triclinic YCuMoWO$_8$ (P1)
functional: GW (G₀W₀@r2SCAN)
optical transition energy (median): 6.412 eV

rhombohedral Mn$_2$FeTaO$_6$ (R3), neutral Mn-site vacancy (site 2 of 2), 40-site supercell
functional: MS-B86bl
total magnetic moment per cell: 23 Bohr magnetons
highest spin moment of any atom: 4.480 Bohr magnetons

orthorhombic MgCu$_2$O$_3$ (Pmmn), F replacing O (5-fold site), x_F = 8.33%
functional: r2SCAN+rVV10
N(E) within ~0.4 eV of E$_F$: 0.380 states/eV per atom

In4GaAs4N (I4/m)
functional: DFT-HSE06
calculated band-gap energy: 0.00 eV

tetragonal SrYGa (P4/nmm), neutral Y-on-Sr antisite, 24 atoms per supercell, pure elements as reference
functional: DFT-r2SCAN
E$_f$: 0.50 eV

Co3Si (P63/mmc), Al substituting for Si, 1 in 6
functional: DFT-r2SCAN
unit-cell edge length a: 4.918 Å
unit cell dimension c: 4.075 Å
average distance from the dopant site to its 12 nearest neighbors: 2.494 Å
ΔV/V (per-atom volumes): 5.379 %

trigonal Au$_7$In$_6$Sb$_2$ (P$\bar{3}$m1)
functional: DFT-PBEsol
remark: without LO-TO splitting
highest-frequency Γ mode without LO–TO splitting: 143 cm⁻¹

CuInSn (P4/nmm), neutral Cu-on-Sn antisite, 24-atom cell, from the pure elements
functional: DFT-r2SCAN
E$_f$: 0.43 eV

Ba3SiS3O2 (Cmm2)
functional: PBEsol+D4
m$_e$*: 0.90 m₀

monoclinic Pd$_5$Se$_4$ (P2$_1$/c), (100) surface, 12.9 Å thin film
functional: optB88-vdW
E$_{vac}$ − E$_F$: 5.42 eV

trigonal Hf$_2$NiCu$_3$Al$_2$ (P3m1), (11$\bar{2}$0) surface, 8.3 Å thin film
functional: DFT-PBEsol
N(E) within ~0.2 eV of E$_F$: 0.735 states/eV per atom

triclinic AgCu$_{19}$ (P$\bar{1}$), Ni replacing Cu (site 9 of 10), 1 out of 38
functional: DFT-HSE06
N(E) within ~0.4 eV of E$_F$: 0.236 states/eV per atom

cubic Ba$_2$TiSnO$_6$ (Fm$\bar{3}$m), neutral Sn interstitial, 30 atoms per supercell, pure elements as reference
functional: DFT-PBEsol
E$_f$: 8.72 eV

Sr6Te5Se (C2/m)
functional: MACE-MPA-0 (machine-learned potential)
shear modulus (VRH average): 21.85 GPa
Young's modulus E in the Hill approximation: 54.20 GPa
highest Gamma-point phonon wavenumber of the calculated cell: 141.0 cm⁻¹
ν (Hill average): 0.240
longitudinal wave velocity of the polycrystalline aggregate: 3.697 km s⁻¹
polycrystalline shear wave velocity: 2.162 km s⁻¹

Mg$_2$PbS$_3$, thin (11$\bar{2}$0)-oriented layer, about 8 Å thick, orientation given in the ordered crystal's axes, with mercury in place of the outermost lead
functional: HSE03
calculated minimum direct band gap: 1.459 eV

rhombohedral Ca$_2$NH (R$\bar{3}$m)
functional: HISS
calculated minimum direct band gap: 3.412 eV

orthorhombic Pt$_2$Cu (Pnma), (001) surface, 8.1 Å thin film
functional: MEAM (force field)
surface formation energy: 1.72 J m⁻²

rhombohedral Sc$_4$Ru$_2$PdGa (R$\bar{3}$m)
functional: DFT-r2SCAN
ΔE$_f$: -0.74 eV/atom

monoclinic Ag$_3$Te$_2$ (P2)
functional: DFT-HSE06
N(E) within ~0.4 eV of E$_F$: 0.415 states/eV per atom

zincblende LiCl, (110) surface, 15.4 Å thin film
functional: DFT (LDA)
electron affinity (EA): 1.93 eV

orthorhombic RbAu$_2$PSe$_4$ (I222), (001) surface, 13.1 Å thin film
functional: r2SCAN+D3(BJ)-ATM
calculated minimum direct band gap: 1.714 eV

monoclinic Mg$_2$Nb$_2$O$_7$ (C2/m), (110) surface, 5.2 Å thin film
functional: HSEsol
ionization energy: 8.36 eV

monoclinic Zr$_4$AsSe$_5$ (C2/m)
functional: DFT-r2SCAN
ΔE$_f$: -1.51 eV/atom

cubic Nb$_3$Rh (Pm$\bar{3}$n), Sb replacing Nb, 1 out of 24
functional: DFT-r2SCAN
unit-cell edge length a: 5.153 Å
average distance from the dopant site to its 14 nearest neighbors: 3.020 Å
ΔV/V (per-atom volumes): 0.263 %

trigonal NbMo$_2$RuN$_4$ (P3m1), neutral Ru-on-Mo antisite (site 2 of 2), 32 atoms per supercell, pure elements as reference
functional: DFT-r2SCAN
E$_f$: 1.99 eV

trigonal PdNi$_3$In$_6$ (P3m1)
functional: DFT-PBEsol
bulk elastic modulus: 111 GPa

Li2O (Fm-3m), (311) surface, 5.5 Å film
functional: DFT-HSE06
mean nearest-neighbour (NN) spacing: 1.765 Å
film thickness measured between the outermost atomic centers: 4.606 Å
min. internuclear distance: 1.680 Å

trigonal Hf$_2$NbS$_3$Te$_3$ (P3m1), Bi replacing Nb, 1 out of 4
functional: r2SCAN+D3(BJ)
unit-cell edge length a: 3.758 Å
unit cell dimension c: 19.05 Å
average distance from the dopant site to its 3 nearest neighbors: 2.696 Å
ΔV/V (per-atom volumes): 3.314 %

monoclinic MgCd$_3$SSe$_3$ (Cm), (010) surface, 10.6 Å thin film
functional: DFT-HSE06
calculated minimum direct band gap: 2.644 eV

Cu$_2$SnS$_3$, thin (010)-oriented layer, ~11 Å thick, indexed on the ordered crystal's axes
functional: DFT-r2SCAN
calculated minimum direct band gap: 0.165 eV

Fe5Co2Pt2Ni (P4mm), (110) surface, 5.7 Å film
functional: DFT-r2SCAN
highest spin moment of any atom: 3.442 Bohr magnetons

monoclinic Ta$_2$WMo$_8$ (C2/m)
functional: rMS-RPBEl
N(E) within ~0.4 eV of E$_F$: 0.498 states/eV per atom